Relaxed structures from a DFT study of an As vacancy near the interface of Al2O3 on As-terminated GaAs(001)

They can include metastable forms and reference structures, such as a clean host or a free molecule. Learned potentials proposed many of the starting structures, and made any amorphous part.

A periodic cell (Al56As55Ga48H4O78, charge +1), relaxed in r2SCAN:
241
Lattice="11.3358 0 0 0 11.3358 0 -0.0883 -0.3394 31.3893" pbc="T T T"
As 9.623 3.456 0.057
As 3.63 3.505 0.281
As 1.113 6.51 0.278
As 7.544 7.304 0.317
As 0.873 0.399 0.387
H 0.053 5.454 0.538
As 10.332 10.019 0.564
As 4.861 10.15 0.746
As 6.573 0.583 0.921
Ga 8.585 5.279 1.405
Ga 11.171 2.517 1.631
Ga 2.712 5.265 1.698
Ga 5.389 2.671 1.759
Ga 0.043 8.061 1.817
Ga 5.905 8.178 1.886
Ga 2.764 11.018 1.891
Ga 8.585 10.94 2.087
As 7.085 3.972 3.003
As 4.247 6.735 3.05
As 9.85 6.674 3.134
As 1.328 3.847 3.162
As 1.451 9.478 3.248
As 4.136 1.162 3.29
As 9.949 1.159 3.301
As 7.155 9.537 3.458
Ga 5.669 5.33 4.494
Ga 8.427 2.579 4.574
Ga 11.289 5.291 4.568
Ga 2.88 8.07 4.614
Ga 0.019 10.964 4.63
Ga 2.728 2.543 4.687
Ga 8.561 8.046 4.725
Ga 5.619 11.039 4.667
As 7.069 1.129 6.023
As 9.872 3.921 6.037
As 4.254 3.95 5.994
As 1.417 6.681 6.006
As 4.222 9.56 6.033
As 1.391 1.045 6.075
As 7.04 6.684 6.052
As 9.959 9.546 6.061
Ga 5.646 2.531 7.433
Ga 11.287 2.464 7.44
Ga 2.851 5.322 7.448
Ga 0.035 8.114 7.444
Ga 5.648 8.16 7.438
Ga 8.504 11.011 7.41
Ga 8.481 5.315 7.475
Ga 2.822 10.973 7.476
As 1.425 3.866 8.819
As 7.073 9.604 8.814
As 4.256 1.086 8.854
As 9.896 1.06 8.891
As 7.068 3.906 8.885
As 9.921 6.734 8.862
As 4.243 6.756 8.886
As 1.416 9.534 8.879
Ga 0.018 5.261 10.226
Ga 8.477 8.194 10.22
Ga 2.833 2.482 10.275
Ga 8.486 2.503 10.3
Ga 5.693 5.359 10.288
Ga 2.818 8.15 10.322
Ga -0.026 10.923 10.277
Ga 5.697 11.034 10.261
As 1.401 1.017 11.646
As 7.109 1.087 11.738
As 9.906 3.943 11.699
As 4.262 3.95 11.671
As 1.364 6.686 11.687
As 7.159 6.765 11.702
As 9.866 9.523 11.719
As 4.294 9.592 11.662
Ga 11.254 2.394 13.004
Ga 5.783 2.661 13.088
Ga 2.837 5.343 13.094
Ga 10.921 7.72 13.079
Ga 5.72 8.185 13.052
Ga 2.814 10.935 13.064
Ga 8.896 5.712 13.167
Ga 8.521 10.983 13.159
As 1.265 9.367 14.287
As 4.268 1.21 14.373
As 1.43 3.728 14.353
As 4.301 6.816 14.471
As 9.933 1.058 14.569
As 7.234 4.108 14.555
As 7.019 9.613 14.601
Ga 2.801 8.229 15.799
Ga 0.127 10.908 15.803
Ga 5.607 -0.122 15.861
Ga 2.853 2.451 15.942
Ga 5.541 5.299 15.937
Ga 8.483 2.499 15.965
Ga 0.218 4.702 16.148
Ga 8.25 8.583 16.426
As 2.063 6.06 17.048
As 10.449 9.097 17.064
As 3.699 10.197 17.124
As 1.851 0.579 17.327
As 7.035 1.098 17.449
As 3.81 4.296 17.401
As 10.012 3.597 17.517
As 6.986 6.742 17.535
H 5.986 2.193 17.668
H 1.568 6.249 18.466
Al 8.669 5.29 18.613
Al 10.121 9.808 19.326
Al 4.264 10.275 19.492
O 9.7 6.162 19.721
Al 6.376 7.433 19.779
O 8.52 10.254 19.827
O 5.055 8.742 20.037
O 5.362 0.296 20.064
O 8.166 4.355 20.139
O 10.924 8.327 20.085
O 2.732 2 20.249
O 2.617 10.339 20.188
Al 7.335 0.084 20.293
O 2.237 7.517 20.258
O 0.115 10.664 20.305
Al 1.49 0.587 20.404
O 5.465 3.259 20.42
Al 1.217 9.105 20.418
O 5.126 6.276 20.499
O 8.237 1.608 20.564
Al 4.452 1.788 20.566
O 0.256 1.978 20.584
O 0.331 4.653 20.617
Al 7.231 3.075 20.81
O 2.823 4.705 20.803
Al 1.523 5.938 20.795
Al 3.933 7.571 20.751
O 7.724 7.831 20.844
Al 1.522 3.284 20.937
Al 9.865 4.783 20.94
Al 9.59 7.46 20.963
Al 4.574 4.702 21.145
Al 9.983 1.666 21.267
O 9.678 3.275 22.056
Al 7.829 9.125 22.105
O 7.272 10.836 22.087
O 9.698 6.069 22.198
O 9.581 8.918 22.2
O 1.077 9.105 22.196
O 1.765 0.632 22.273
O 4.398 1.684 22.335
Al 10.921 10.121 22.419
O 10.161 0.402 22.467
O 1.287 6.38 22.519
O 3.733 7.713 22.486
O 6.997 2.905 22.589
O 1.46 3.448 22.882
O 4.824 4.515 22.862
Al 3.392 0.383 23.017
Al 2.033 7.915 23.049
O 4.163 10.248 22.95
O 6.618 8.484 23.28
Al 5.432 2.608 23.44
Al 8.559 3.059 23.414
Al 4.875 8.793 23.352
Al 1.33 1.8 23.573
Al 7.51 0.216 23.733
Al 1.283 5.06 23.711
Al 9.509 5.932 23.929
O 8.635 1.531 24.208
O 11.19 10.34 24.215
O 6.011 0.918 24.347
O 8.468 4.498 24.377
O 2.728 1.122 24.494
O 8.729 7.394 24.481
Al 10.039 0.408 24.565
O -0.046 1.8 24.621
Al 4.569 5.037 24.604
O 2.735 5.601 24.593
O 8.63 10.389 24.551
O 11.077 5.365 24.661
O 2.018 8.472 24.706
Al 6.665 7.643 24.927
O 4.938 3.301 24.955
O 4.864 8.212 25.013
O 6.256 5.908 25.056
Al 9.081 8.877 25.382
Al 0.747 9.518 25.434
Al 7.481 4.864 25.857
Al 3.427 9.013 25.872
O 4.24 10.592 25.938
Al 5.608 0.357 25.994
Al 2.852 0.546 26.187
O 7.538 8.509 26.31
O 10.696 8.749 26.321
Al -0.029 1.979 26.411
Al 2.71 6.025 26.393
O 1.914 10.331 26.415
O 10.289 0.499 26.503
O 4.121 5.019 26.491
Al 10.804 5.113 26.503
O 8.966 5.61 26.619
Al 4.712 3.369 26.736
O 4.452 1.504 26.839
O 1.702 1.864 26.819
O 6.983 0.051 26.93
O 10.591 3.457 26.965
O 6.535 3.807 26.976
O 1.118 5.602 26.976
O 3.131 7.669 27.003
Al 7.689 8.378 28.038
Al 11.093 8.661 28.145
Al 10.316 0.295 28.28
O 3.738 3.134 28.43
Al 8.815 5.636 28.403
O 7.397 6.709 28.508
Al 1.727 2.352 28.569
Al 6.928 0.119 28.65
O 11.193 1.755 28.708
O 10.533 5.498 28.669
O 1.021 7.602 28.714
O 9.384 8.581 28.652
O 0.183 10.324 28.67
Al 4.432 1.375 28.754
Al 6.799 3.548 28.751
Al 2.944 7.686 28.797
O 8.47 3.997 28.884
Al 1.03 5.721 28.923
O 5.125 -0.263 28.984
O 6.221 1.907 29.001
O 8.789 -0.007 29.117
O 2.65 0.871 29.066
Al 10.528 3.516 29.077
O 2.896 5.875 29.092
O 1.048 3.877 29.151
O 4.829 7.767 29.313
O 7.086 9.524 29.253
O 5.648 4.835 29.411
O 2.933 9.412 29.394
Al 3.89 4.467 29.648
Al 1.741 10.73 29.567
Al 4.754 9.529 29.75
Al 6.089 6.543 29.767
Al 8.782 9.718 29.99
H 6.856 0.41 30.853

A periodic cell (Al56As55Ga48H4O78, charge +3), relaxed in r2SCAN:
241
Lattice="11.3358 0 0 0 11.3358 0 -0.0883 -0.3394 31.3893" pbc="T T T"
As 1.639 6.962 0.097
As 10.142 3.993 0.184
As 3.579 3.505 0.274
H 11.226 5.061 0.318
As 7.516 7.338 0.327
As 0.857 0.407 0.383
As 10.326 10.019 0.571
As 4.837 10.154 0.747
As 6.55 0.579 0.915
Ga 8.539 5.42 1.533
Ga 2.717 5.391 1.569
Ga 11.307 2.484 1.699
Ga 5.362 2.685 1.712
Ga 0.2 8.048 1.66
Ga 5.883 8.209 1.896
Ga 2.765 11.029 1.881
Ga 8.581 10.941 2.067
As 7.074 3.978 2.981
As 1.405 3.933 3.128
As 4.267 6.748 3.051
As 9.957 6.761 3.087
As 1.452 9.506 3.233
As 4.145 1.188 3.27
As 9.938 1.189 3.268
As 7.165 9.561 3.453
Ga 8.444 2.619 4.543
Ga 11.317 5.328 4.518
Ga 5.694 5.38 4.472
Ga 2.778 2.613 4.646
Ga 2.912 8.117 4.57
Ga 0.056 11.016 4.584
Ga 5.638 11.081 4.631
Ga 8.634 8.099 4.666
As 1.423 1.116 6.028
As 7.088 1.164 5.995
As 4.292 3.995 5.981
As 9.896 3.969 5.99
As 1.442 6.727 5.958
As 7.107 6.728 5.995
As 4.253 9.604 6.004
As 9.995 9.606 6.023
Ga -0.017 2.533 7.374
Ga 5.669 2.564 7.394
Ga 8.497 5.341 7.419
Ga 2.855 5.366 7.389
Ga 0.086 8.179 7.376
Ga 5.714 8.207 7.36
Ga 2.855 11.036 7.414
Ga 8.525 11.038 7.353
As 4.281 1.131 8.824
As 9.922 1.114 8.802
As 1.429 3.932 8.799
As 4.283 6.805 8.788
As 9.956 6.78 8.78
As 1.453 9.596 8.833
As 7.12 9.629 8.792
As 7.09 3.941 8.851
Ga 2.848 2.54 10.217
Ga 8.497 2.492 10.214
Ga 0 5.35 10.169
Ga 5.665 5.389 10.196
Ga 2.916 8.221 10.215
Ga 8.555 8.197 10.151
Ga 0.018 11.034 10.177
Ga 5.733 11.067 10.201
As 1.43 1.089 11.604
As 9.94 3.924 11.637
As 4.269 3.996 11.633
As 1.48 6.704 11.598
As 7.117 6.837 11.624
As 9.871 9.641 11.637
As 4.335 9.652 11.625
As 7.138 1.105 11.7
Ga 0.312 8.456 12.687
Ga 8.22 5.095 12.846
Ga 11.295 2.418 13.013
Ga 5.728 2.618 13.012
Ga 2.935 11.095 13.001
Ga 2.89 5.378 13.111
Ga 5.729 8.256 13.05
Ga 8.532 11.037 13.176
As 1.43 3.802 14.348
As 4.285 1.271 14.386
As 1.503 9.627 14.373
As 4.344 6.865 14.458
As 9.97 1.085 14.561
As 7.072 3.973 14.639
As 7.041 9.649 14.598
Ga 5.633 -0.078 15.849
Ga 2.917 8.276 15.843
Ga 2.848 2.514 15.938
Ga 0.124 10.977 15.88
Ga 8.525 2.464 15.984
Ga 5.508 5.382 15.999
Ga 0.243 4.729 16.192
Ga 8.254 8.607 16.443
As 2.062 6.143 17.031
As 10.483 9.05 17.008
As 3.75 10.254 17.15
As 1.892 0.646 17.334
As 7.043 1.132 17.434
As 3.781 4.358 17.422
As 10.018 3.615 17.512
H 6.014 2.256 17.597
As 6.996 6.759 17.559
H 1.619 6.423 18.439
Al 8.661 5.279 18.645
Al 10.128 9.816 19.282
Al 4.283 10.28 19.55
O 9.692 6.153 19.736
O 8.521 10.275 19.735
Al 6.338 7.422 19.82
O 5.03 8.723 20.045
O 0.202 10.685 20.032
O 5.395 0.295 20.084
O 8.161 4.326 20.137
O 10.863 8.365 20.118
O 2.649 10.334 20.229
O 2.735 1.999 20.257
O 2.185 7.511 20.286
Al 7.352 0.035 20.369
Al 1.493 0.591 20.418
O 5.452 3.259 20.438
Al 1.184 9.139 20.416
O 5.09 6.273 20.527
O 8.216 1.582 20.577
Al 4.452 1.78 20.597
O 0.253 1.978 20.588
O 0.318 4.65 20.642
Al 7.219 3.054 20.829
O 2.804 4.704 20.842
Al 3.889 7.573 20.78
Al 1.502 5.93 20.871
O 7.693 7.827 20.864
Al 1.511 3.276 20.981
Al 9.856 4.761 20.968
Al 9.559 7.45 20.981
Al 4.555 4.693 21.189
Al 9.98 1.631 21.259
O 9.662 3.239 22.06
O 7.28 10.758 22.114
O 9.656 6.046 22.209
Al 7.782 9.034 22.208
O 1.017 9.127 22.202
O 1.751 0.633 22.28
O 9.532 8.843 22.273
O 10.168 0.308 22.372
O 4.385 1.665 22.357
O 3.677 7.717 22.509
O 6.983 2.876 22.603
O 1.256 6.379 22.581
Al 10.836 10.034 22.559
O 1.43 3.436 22.922
O 4.802 4.493 22.899
O 4.169 10.241 22.948
Al 3.371 0.365 23.036
Al 1.98 7.934 23.078
O 6.554 8.425 23.338
Al 8.55 3.018 23.424
Al 4.815 8.772 23.41
Al 5.416 2.592 23.46
Al 1.295 1.775 23.6
Al 7.489 0.168 23.757
Al 1.272 5.05 23.781
Al 9.47 5.9 23.942
O 8.637 1.471 24.184
O 11.144 10.324 24.296
O 5.999 0.881 24.363
O 8.443 4.452 24.392
O 2.691 1.087 24.514
O 8.69 7.352 24.513
O 8.597 10.34 24.592
Al 9.992 0.368 24.691
O 11.252 1.751 24.656
Al 4.52 5.004 24.655
O 11.031 5.336 24.676
O 2.71 5.57 24.681
O 1.979 8.483 24.733
O 4.91 3.259 24.974
Al 6.59 7.594 24.988
O 6.219 5.861 25.088
O 4.806 8.167 25.06
Al 9.027 8.819 25.436
Al 0.712 9.49 25.507
Al 7.448 4.816 25.868
Al 3.382 8.967 25.94
O 4.196 10.551 25.939
Al 5.575 0.306 26.003
Al 2.821 0.51 26.207
Al -0.054 1.948 26.45
O 7.485 8.453 26.355
O 10.642 8.721 26.36
O 4.128 4.966 26.532
Al 10.761 5.095 26.503
O 1.87 10.315 26.481
O 10.233 0.481 26.553
Al 2.706 5.967 26.554
Al 4.699 3.312 26.749
O 8.919 5.559 26.651
O 1.672 1.835 26.843
O 6.955 0.001 26.939
O 4.428 1.454 26.854
O 10.547 3.431 26.98
O 6.528 3.747 26.993
O 1.057 5.563 26.992
O 3.09 7.651 27.082
Al 7.642 8.322 28.083
Al 11.036 8.631 28.18
Al 10.264 0.263 28.329
O 3.706 3.076 28.436
Al 8.767 5.57 28.434
Al 1.732 2.335 28.584
O 7.361 6.65 28.555
Al 6.888 0.069 28.659
O 11.131 1.734 28.725
O 10.483 5.451 28.699
O 0.955 7.565 28.706
O 9.331 8.551 28.689
O 0.13 10.297 28.705
Al 4.403 1.329 28.768
Al 6.776 3.495 28.762
O 8.462 3.91 28.94
O 2.872 5.782 28.922
Al 2.867 7.643 28.914
O 5.093 -0.305 28.991
O 6.193 1.862 29.023
Al 10.502 3.492 28.971
Al 0.979 5.686 28.953
O 2.62 0.845 29.088
O 1.009 3.838 29.147
O 8.736 -0.031 29.164
O 7.036 9.483 29.281
O 5.63 4.781 29.436
O 4.784 7.715 29.373
O 2.907 9.409 29.385
Al 3.858 4.433 29.616
Al 1.711 10.702 29.555
Al 6.041 6.495 29.804
Al 4.714 9.487 29.751
Al 8.729 9.681 30.025
H 6.83 0.395 30.847

A periodic cell (Al56As55Ga48H4O78, charge +3), relaxed in r2SCAN:
241
Lattice="11.3358 0 0 0 11.3358 0 -0.0883 -0.3394 31.3893" pbc="T T T"
As 9.634 3.477 0.084
As 3.626 3.525 0.306
As 1.146 6.549 0.298
As 7.538 7.327 0.314
As 0.877 0.412 0.397
H 0.088 5.493 0.569
As 10.337 10.032 0.579
As 4.868 10.169 0.746
As 6.582 0.601 0.923
Ga 8.607 5.315 1.406
Ga 11.2 2.545 1.636
Ga 2.738 5.302 1.709
Ga 5.41 2.698 1.752
Ga 0.069 8.097 1.829
Ga 5.923 8.215 1.897
Ga 2.784 11.048 1.894
Ga 8.605 10.973 2.091
As 7.107 4.001 3.01
As 9.876 6.71 3.141
As 4.277 6.768 3.07
As 1.357 3.882 3.176
As 4.164 1.194 3.296
As 9.976 1.19 3.31
As 1.477 9.516 3.268
As 7.182 9.572 3.47
Ga 5.702 5.363 4.497
Ga 8.46 2.615 4.57
Ga 11.317 5.333 4.561
Ga 2.919 8.114 4.618
Ga 0.053 11.009 4.635
Ga 2.768 2.584 4.684
Ga 8.597 8.082 4.722
Ga 5.653 11.083 4.662
As 7.106 1.165 6.035
As 4.291 3.986 6.014
As 9.908 3.964 6.038
As 1.451 6.724 6.01
As 4.27 9.605 6.045
As 1.435 1.093 6.085
As 7.082 6.721 6.059
As 9.997 9.582 6.071
Ga 0.002 2.528 7.423
Ga 5.694 2.574 7.439
Ga 2.885 5.373 7.44
Ga 0.094 8.169 7.442
Ga 5.709 8.209 7.429
Ga 8.542 11.043 7.402
Ga 8.516 5.347 7.467
Ga 2.879 11.029 7.467
As 1.455 3.937 8.843
As 7.135 9.631 8.85
As 4.31 1.127 8.877
As 9.958 1.104 8.86
As 7.117 3.951 8.909
As 4.29 6.817 8.872
As 9.968 6.777 8.856
As 1.488 9.59 8.891
Ga 0.053 5.36 10.238
Ga 8.571 8.217 10.232
Ga 0.036 10.992 10.236
Ga 8.543 2.502 10.262
Ga 2.903 2.57 10.258
Ga 5.71 5.417 10.265
Ga 2.905 8.216 10.314
Ga 5.764 11.077 10.272
As 1.423 1.114 11.649
As 7.194 1.113 11.749
As 9.985 3.933 11.69
As 4.318 4.015 11.69
As 1.488 6.735 11.694
As 7.136 6.873 11.717
As 4.398 9.601 11.748
As 9.922 9.639 11.709
Ga 3.203 0.031 12.823
Ga 8.355 5.202 12.938
Ga 11.286 8.092 12.942
Ga 5.846 2.684 13.042
Ga 0.03 2.493 13.109
Ga 2.911 5.377 13.16
Ga 8.533 10.987 13.226
Ga 5.867 8.299 13.28
As 4.432 1.307 14.435
As 1.447 3.89 14.456
As 4.348 6.876 14.541
As 9.975 1.091 14.582
As 7.176 4.023 14.671
As 7.294 9.599 14.833
As 0.893 8.895 15.091
As 10.377 7.248 15.175
Ga 0.324 11.155 15.758
Ga 5.795 -0.107 15.861
Ga 2.949 2.593 15.89
Ga 0.094 5.148 16.05
Ga 8.615 2.549 16.084
Ga 5.636 5.442 16.054
Ga 2.965 8.094 16.16
Ga 8.895 8.676 16.766
As 3.834 10.25 17.099
As 2.015 0.676 17.221
As 2.202 5.928 17.19
As 7.053 1.222 17.473
As 10.185 3.685 17.508
As 3.97 4.244 17.45
As 7.134 6.827 17.54
H 6.012 2.34 17.553
Al 8.667 5.237 18.612
H 1.712 6.044 18.61
Al 10.013 9.822 19.107
Al 4.253 10.285 19.516
O 9.702 6.127 19.711
Al 6.314 7.405 19.74
O 8.457 10.3 19.674
O 0.188 10.684 19.73
O 10.767 8.399 19.929
O 5 8.726 19.994
O 5.358 0.297 20.069
O 8.159 4.314 20.128
O 2.704 1.972 20.214
O 2.13 7.531 20.233
O 2.604 10.342 20.175
Al 7.302 0.057 20.33
Al 1.103 9.151 20.285
Al 1.444 0.571 20.372
O 5.433 3.257 20.43
O 0.228 1.96 20.534
O 5.045 6.275 20.466
O 8.18 1.588 20.564
Al 4.422 1.786 20.572
O 0.3 4.626 20.627
Al 3.848 7.58 20.704
Al 7.196 3.062 20.817
O 2.785 4.686 20.815
Al 1.481 5.916 20.796
O 7.66 7.818 20.806
Al 1.485 3.255 20.943
Al 9.841 4.752 20.947
Al 9.519 7.446 20.902
Al 9.948 1.632 21.197
Al 4.537 4.7 21.155
O 9.661 3.226 22.042
Al 7.746 9.019 22.139
O 0.926 9.136 22.084
O 7.258 10.748 22.08
O 10.158 0.262 22.221
O 1.715 0.621 22.244
O 9.631 6.048 22.177
O 9.497 8.816 22.21
O 4.359 1.671 22.336
O 3.637 7.736 22.434
O 1.226 6.387 22.508
Al 10.765 10.015 22.546
O 6.975 2.875 22.596
O 1.398 3.415 22.886
O 4.801 4.509 22.865
O 4.136 10.244 22.936
Al 3.338 0.369 22.999
Al 1.931 7.964 22.968
O 6.535 8.416 23.292
Al 4.793 8.762 23.343
Al 5.41 2.577 23.444
Al 8.549 3.01 23.404
Al 1.254 1.758 23.575
Al 7.487 0.156 23.718
Al 1.245 5.049 23.698
Al 9.458 5.901 23.91
O 8.653 1.446 24.138
O 6.007 0.886 24.343
O 11.103 10.326 24.271
O 8.443 4.445 24.381
O 2.666 1.084 24.483
O 8.681 7.354 24.49
Al 4.525 5.003 24.607
O 11.033 5.343 24.639
O 2.694 5.565 24.59
O 1.946 8.489 24.641
O 8.585 10.338 24.594
O 11.237 1.722 24.666
Al 9.962 0.358 24.767
O 4.899 3.266 24.952
Al 6.574 7.603 24.951
O 4.78 8.169 25
O 6.214 5.867 25.068
Al 9.017 8.807 25.426
Al 0.695 9.48 25.461
Al 7.453 4.831 25.859
Al 3.365 8.997 25.859
O 4.206 10.566 25.922
Al 5.583 0.325 25.992
Al 2.823 0.519 26.178
O 7.467 8.457 26.332
O 10.645 8.718 26.348
Al 2.668 5.994 26.388
O 1.879 10.297 26.414
Al -0.047 1.954 26.466
O 4.078 4.985 26.491
Al 10.767 5.084 26.469
O 10.23 0.485 26.588
O 8.941 5.578 26.626
Al 4.682 3.34 26.734
O 4.425 1.474 26.837
O 1.683 1.829 26.838
O 6.962 0.023 26.932
O 10.568 3.441 26.973
O 6.505 3.777 26.978
O 1.067 5.588 26.968
O 3.066 7.651 26.986
Al 7.644 8.342 28.063
Al 11.051 8.641 28.179
Al 10.284 0.277 28.368
O 3.705 3.104 28.438
Al 8.793 5.598 28.412
O 7.376 6.669 28.527
Al 1.73 2.341 28.585
Al 6.9 0.097 28.655
O 11.171 1.748 28.726
O 10.503 5.472 28.717
O 0.987 7.582 28.723
O 9.338 8.565 28.675
O 0.159 10.304 28.702
Al 4.409 1.345 28.752
Al 6.772 3.521 28.753
Al 2.914 7.667 28.791
O 8.445 3.959 28.896
Al 1 5.703 28.905
O 5.101 -0.289 28.978
O 6.193 1.881 29.005
O 2.634 0.852 29.09
Al 10.514 3.514 29.095
O 2.866 5.854 29.07
O 8.745 -0.041 29.169
O 1.037 3.864 29.158
O 4.805 7.734 29.313
O 7.031 9.489 29.273
O 5.623 4.807 29.42
O 2.921 9.387 29.401
Al 3.86 4.453 29.64
Al 1.733 10.706 29.579
Al 4.754 9.498 29.744
Al 6.063 6.512 29.777
Al 8.724 9.671 30.034
H 6.857 0.433 30.856

A periodic cell (Al56As55Ga48H4O78, net moment 1 μB), relaxed in r2SCAN:
241
Lattice="11.3358 0 0 0 11.3358 0 -0.0883 -0.3394 31.3893" pbc="T T T"
As 9.575 3.412 0.197
As 3.634 3.519 0.282
As 1.149 6.536 0.318
As 7.514 7.272 0.345
As 0.864 0.385 0.406
H 0.081 5.479 0.54
As 10.312 10.005 0.563
As 4.849 10.13 0.743
As 6.558 0.569 0.937
Ga 8.544 5.276 1.487
Ga 11.176 2.479 1.72
Ga 2.714 5.252 1.734
Ga 5.372 2.659 1.781
Ga 0.037 8.044 1.861
Ga 5.883 8.153 1.908
Ga 2.756 10.992 1.912
Ga 8.57 10.914 2.105
As 7.063 3.934 3.065
As 4.24 6.71 3.1
As 1.335 3.825 3.207
As 9.843 6.652 3.179
As 4.128 1.136 3.317
As 1.445 9.461 3.29
As 9.935 1.111 3.356
As 7.141 9.509 3.481
Ga 8.414 2.535 4.635
Ga 5.651 5.298 4.555
Ga 11.275 5.253 4.619
Ga 2.722 2.503 4.735
Ga 2.869 8.04 4.666
Ga 0.009 10.926 4.691
Ga 5.609 11.006 4.706
Ga 8.545 8.019 4.763
As 4.235 3.912 6.05
As 1.385 1.008 6.131
As 7.061 1.076 6.081
As 9.872 3.867 6.093
As 1.397 6.649 6.052
As 7.041 6.645 6.097
As 4.226 9.521 6.088
As 9.949 9.5 6.11
Ga 11.276 2.402 7.526
Ga 5.635 2.486 7.484
Ga 2.816 5.278 7.503
Ga 8.48 5.27 7.526
Ga 0.021 8.076 7.512
Ga 5.662 8.116 7.502
Ga 2.812 10.926 7.535
Ga 8.5 10.95 7.481
As 4.253 1.033 8.901
As 1.388 3.836 8.897
As 7.07 3.853 8.924
As 4.225 6.718 8.914
As 9.909 6.69 8.925
As 1.401 9.494 8.949
As 7.106 9.527 8.908
As 9.903 0.959 8.977
Ga 2.806 2.42 10.315
Ga 8.483 2.429 10.338
Ga -0.016 5.247 10.329
Ga 5.673 5.313 10.302
Ga 5.702 10.97 10.308
Ga 2.819 8.108 10.376
Ga 8.517 8.121 10.369
Ga 11.293 10.809 10.439
As 1.395 0.98 11.728
As 4.275 3.87 11.661
As 1.413 6.633 11.749
As 4.278 9.572 11.713
As 7.129 0.997 11.782
As 9.856 3.882 11.751
As 7.087 6.708 11.76
As 9.95 9.313 11.96
Ga 11.296 2.432 13.075
Ga 5.705 2.52 13.082
Ga 2.872 5.228 13.113
Ga 5.66 8.144 13.126
Ga 8.558 10.901 13.223
Ga 2.861 10.951 13.153
Ga 8.553 5.388 13.268
Ga -0.008 7.647 13.508
As 1.368 3.836 14.45
As 4.202 1.236 14.47
As 4.223 6.792 14.524
As 1.448 9.421 14.457
As 9.963 1.036 14.594
As 7.009 3.93 14.617
As 6.968 9.62 14.633
Ga 0.173 5.757 15.459
Ga 5.591 -0.098 15.917
Ga 8.474 2.456 15.936
Ga 0.141 10.902 15.871
Ga 2.762 2.55 16.021
Ga 5.377 5.244 15.973
Ga 2.748 8.07 16.064
Ga 8.194 8.585 16.442
As 9.898 4.258 16.849
As 10.407 9.074 17.062
As 3.718 10.2 17.171
As 1.855 0.586 17.387
As 1.824 6.152 17.424
As 7.095 1.094 17.5
As 3.652 4.377 17.477
As 6.883 6.773 17.518
H 6.075 2.208 17.74
H 10.948 3.554 17.686
Al 8.619 5.396 18.564
Al 10.138 9.822 19.307
Al 4.295 10.322 19.504
O 9.686 6.207 19.674
Al 6.381 7.479 19.762
O 8.544 10.266 19.843
O 8.252 4.304 20.011
O 5.389 0.349 20.06
O 10.954 8.348 20.076
O 5.098 8.8 20.067
O 2.75 2.051 20.211
O 2.295 7.626 20.198
O 2.649 10.399 20.194
Al 7.353 0.114 20.262
Al 1.514 0.624 20.323
O 0.132 10.687 20.274
O 5.493 3.309 20.389
Al 1.258 9.152 20.385
Al 4.469 1.842 20.525
O 0.258 2.006 20.525
O 0.322 4.66 20.502
Al 1.522 5.991 20.456
O 5.143 6.317 20.485
O 8.261 1.628 20.562
O 2.822 4.746 20.72
Al 3.957 7.618 20.734
Al 7.259 3.104 20.765
O 7.735 7.854 20.821
Al 1.536 3.333 20.866
Al 9.885 4.809 20.872
Al 9.6 7.493 20.926
Al 4.561 4.742 21.093
Al 10.002 1.69 21.25
O 9.696 3.312 22.027
O 9.673 6.086 22.13
Al 7.838 9.158 22.069
O 7.274 10.864 22.064
O 1.794 0.663 22.211
O 9.589 8.929 22.178
O 1.103 9.143 22.163
O 4.417 1.73 22.298
O 1.307 6.399 22.318
O 10.17 0.405 22.428
Al 10.938 10.127 22.362
O 3.755 7.737 22.468
O 7.014 2.981 22.553
O 1.471 3.476 22.796
O 4.805 4.545 22.823
O 4.199 10.286 22.94
Al 3.416 0.415 22.962
Al 2.031 7.899 22.966
O 6.633 8.512 23.262
Al 4.887 8.818 23.327
Al 5.44 2.67 23.396
Al 8.575 3.103 23.386
Al 1.366 1.832 23.486
Al 1.298 5.12 23.535
Al 7.504 0.247 23.703
Al 9.504 5.981 23.85
O 8.647 1.559 24.15
O 11.167 10.317 24.168
O 6.017 0.964 24.319
O 2.746 1.161 24.445
O 8.496 4.542 24.363
Al 10.044 0.41 24.476
O -0.017 1.761 24.504
O 11.104 5.45 24.52
O 2.703 5.64 24.519
O 8.736 7.419 24.463
O 8.619 10.418 24.526
Al 4.558 5.073 24.566
O 2.013 8.453 24.643
O 4.965 3.347 24.926
Al 6.671 7.673 24.909
O 6.271 5.937 25.047
O 4.869 8.235 24.991
Al 9.088 8.91 25.356
Al 0.748 9.505 25.369
Al 3.416 9.031 25.823
Al 7.513 4.907 25.851
O 4.238 10.613 25.908
Al 5.599 0.391 25.957
Al 2.848 0.558 26.132
Al -0.015 1.995 26.264
Al 10.822 5.1 26.303
Al 2.653 6.056 26.322
O 7.555 8.522 26.303
O 10.702 8.775 26.295
O 1.915 10.331 26.34
O 4.067 5.044 26.432
O 10.305 0.536 26.457
O 9.031 5.631 26.637
Al 4.711 3.411 26.708
O 10.616 3.471 26.684
O 4.439 1.533 26.802
O 1.675 1.841 26.799
O 6.966 0.077 26.904
O 6.541 3.862 26.966
O 1.054 5.647 26.951
O 3.099 7.688 26.962
Al 7.717 8.38 28.033
Al 11.104 8.721 28.112
Al 10.307 0.381 28.237
O 3.76 3.167 28.396
Al 8.861 5.602 28.422
Al 1.647 2.354 28.54
O 7.444 6.709 28.522
Al 6.914 0.143 28.623
O 9.405 8.628 28.635
O 0.182 10.395 28.641
Al 4.413 1.405 28.72
O 11.13 1.856 28.744
Al 6.79 3.567 28.74
O 0.999 7.627 28.696
Al 2.931 7.702 28.761
O 8.466 3.979 28.92
O 10.524 5.445 28.9
Al 1.005 5.737 28.898
O 5.11 -0.242 28.973
O 6.209 1.924 28.977
O 8.786 0.046 29.081
O 2.624 0.91 29.059
O 2.874 5.897 29.066
O 1.076 3.894 29.194
O 7.105 9.548 29.233
O 4.834 7.786 29.281
Al 10.545 3.566 29.386
O 5.634 4.858 29.393
O 2.92 9.431 29.368
Al 3.871 4.486 29.626
Al 1.734 10.758 29.565
Al 4.739 9.546 29.733
Al 6.096 6.556 29.754
Al 8.804 9.781 29.95
H 6.848 0.393 30.868
